Calculated properties

| Formula | System | Method | Remark | Log10 of the rate of crossing the barrier in s⁻¹ (from the gas at 1 Torr, per free site, 25 °C) | Log10 of the rate of crossing the barrier in s⁻¹ (from the gas at 1 Torr, per free site, 250 °C) | Log10 of the rate of crossing the barrier in s⁻¹ (from the gas at 1 Torr, per free site, 600 °C) | Log10 of the rate constant of crossing the barrier in s⁻¹ (from the adsorbed state, 25 °C) | Log10 of the rate constant of crossing the barrier in s⁻¹ (from the adsorbed state, 250 °C) | Log10 of the rate constant of crossing the barrier in s⁻¹ (from the adsorbed state, 600 °C) |
|---|---|---|---|---|---|---|---|---|---|
| noncrystalline SiO2 surface with 4.1 OH per 100 Å² | etch step (*O)3SiF + PF5(g) → (*O)2SiF2 + *OPF4 (PF5 breaking the Si-O back bond), central Si with r(Si–F) = 1.58 Å and r(Si–O) = 1.60, 1.61, 1.63 Å before reaction, scissile bond 1.60 Å, A_cell = 1.45 nm² | transition-state theory on HSE06-D3(BJ)//r²SCAN+rVV10 | r2SCAN+rVV10 missed its lab check on barriers; one patch of a glass that a learned potential made; one site of one small amorphous model; the reference surface relaxed to a lower form; the surface is metastable, as it has a lower form | -17.1 | -9.9 | -5.9 | -12.8 | -2.9 | 2.4 |